Calculated properties

| Formula | Case | Functional | Remark | C-H distance in the transition state (breaking bond) [Å] | Magnitude of the transition state's imaginary frequency (rigid slab) [cm-1] | Net Bader charge on the adsorbate in the transition state [e] | Zero-point correction to the forward barrier [eV] |
|---|---|---|---|---|---|---|---|
| CH3OH* → CH2OH* + H* on Cp-precovered Ir(211) (1.6 Cp/nm²) | surface cell area 1.82 nm² | rev-vdW-DF2 | - | 1.44 | 686 | 0.02 | -0.14 |
| reaction Rh(CH2CHCHCH2)(Cp)* → Rh(cyclo[CCHCHCHCH])(CH2CHCHCH2)* + H* on Rh(211) precovered with 1.7 (Cp) per nm² | surface cell area 1.78 nm² | rev-vdW-DF2 | the layer rearranges into a higher form than its reference, and a lower one may exist; the search may have missed a lower arrangement of the layer | 1.62 | 822 | -0.49 | -0.16 |
| reaction Zr(N(CH3)2)2* → Zr(CH3NCH2)(N(CH3)2)* + H* on Al-terminated D023-ZrAl3(110) | - | rev-vdW-DF2 | the barrier may be too low, as DFT didn't follow the whole path | 1.63 | 950 | -0.75 | -0.15 |